{"formula": "AgGa9Al2", "sg": "C2/m", "xc": "DFT (r2SCAN)", "interband ε_2 at 0.5 eV": 179, "interband ε_2 at 0.75 eV": 73, "interband ε_2 at 1 eV": 48, "interband ε_2 at 1.25 eV": 44, "interband ε_2 at 1.5 eV": 39, "interband ε_2 at 2 eV": 34}
{"formula": "CaZn2In", "sg": "Pmma", "xc": "DFT (r2SCAN)", "interband ε_2 at 0.5 eV": 39, "interband ε_2 at 0.75 eV": 36, "interband ε_2 at 1 eV": 33, "interband ε_2 at 1.25 eV": 33, "interband ε_2 at 1.5 eV": 34, "interband ε_2 at 2 eV": 25}
{"formula": "Hf3Al4C6", "sg": "R-3m", "xc": "DFT (r2SCAN)", "interband ε_2 at 3 eV": 6.4, "interband ε_2 at 5 eV": 6.2}
{"formula": "CuPdOSe", "sg": "P4/nmm", "xc": "DFT (r2SCAN)", "interband ε_2 at 3 eV": 9.3, "interband ε_2 at 5 eV": 4.2}
{"formula": "LaAu10Al2", "sg": "Fmmm", "xc": "DFT (r2SCAN)", "interband ε_2 at 0.5 eV": 115, "interband ε_2 at 0.75 eV": 66, "interband ε_2 at 1 eV": 47, "interband ε_2 at 1.25 eV": 39, "interband ε_2 at 1.5 eV": 30, "interband ε_2 at 2 eV": 17}
{"formula": "BaRu2P2", "sg": "I4/mmm", "xc": "DFT (r2SCAN)", "interband ε_2 at 0.5 eV": 5.2, "interband ε_2 at 0.75 eV": 8.1, "interband ε_2 at 1 eV": 13, "interband ε_2 at 1.25 eV": 14, "interband ε_2 at 1.5 eV": 17, "interband ε_2 at 2 eV": 14}
{"formula": "Mg2Ir3PtSn4", "sg": "P-4m2", "xc": "DFT (r2SCAN)", "interband ε_2 at 0.5 eV": 52, "interband ε_2 at 0.75 eV": 28, "interband ε_2 at 1 eV": 27, "interband ε_2 at 1.25 eV": 25, "interband ε_2 at 1.5 eV": 22, "interband ε_2 at 2 eV": 23}
{"formula": "La2NiSn2", "sg": "C2/m", "xc": "DFT (r2SCAN)", "interband ε_2 at 0.5 eV": 42, "interband ε_2 at 0.75 eV": 29, "interband ε_2 at 1 eV": 26, "interband ε_2 at 1.25 eV": 22, "interband ε_2 at 1.5 eV": 17, "interband ε_2 at 2 eV": 15}
{"formula": "TaPt2Cu2", "sg": "C2/m", "xc": "DFT (r2SCAN)", "interband ε_2 at 0.5 eV": 22, "interband ε_2 at 0.75 eV": 20, "interband ε_2 at 1 eV": 20, "interband ε_2 at 1.25 eV": 28, "interband ε_2 at 1.5 eV": 29, "interband ε_2 at 2 eV": 27}
{"formula": "LaIrSn5", "sg": "P4/mmm", "xc": "DFT (r2SCAN)", "interband ε_2 at 0.5 eV": 61, "interband ε_2 at 0.75 eV": 41, "interband ε_2 at 1 eV": 46, "interband ε_2 at 1.25 eV": 40, "interband ε_2 at 1.5 eV": 34, "interband ε_2 at 2 eV": 29}
{"formula": "Rb9Au3O2", "sg": "P-3m1", "xc": "DFT (r2SCAN)", "interband ε_2 at 3 eV": 1.3, "interband ε_2 at 5 eV": 4.7}
{"formula": "VMoFe2", "sg": "P4/mmm", "xc": "DFT (r2SCAN)", "interband ε_2 at 0.5 eV": 52, "interband ε_2 at 0.75 eV": 47, "interband ε_2 at 1 eV": 42, "interband ε_2 at 1.25 eV": 39, "interband ε_2 at 1.5 eV": 38, "interband ε_2 at 2 eV": 21}
{"formula": "NiSe", "sg": "R-3m", "xc": "r2SCAN+rVV10", "interband ε_2 at 3 eV": 2.0, "interband ε_2 at 5 eV": 5.1}
{"formula": "BaSrPdIn", "sg": "R3m", "xc": "r2SCAN+rVV10", "interband ε_2 at 3 eV": 4.6, "interband ε_2 at 5 eV": 2.7}
{"formula": "Pd2AuSn4", "sg": "R-3m", "xc": "DFT (r2SCAN)", "interband ε_2 at 3 eV": 11, "interband ε_2 at 5 eV": 5.3}
{"formula": "Ca5Pd2Au2", "sg": "Cmce", "xc": "DFT (r2SCAN)", "interband ε_2 at 0.5 eV": 51, "interband ε_2 at 0.75 eV": 40, "interband ε_2 at 1 eV": 37, "interband ε_2 at 1.25 eV": 24, "interband ε_2 at 1.5 eV": 17, "interband ε_2 at 2 eV": 11}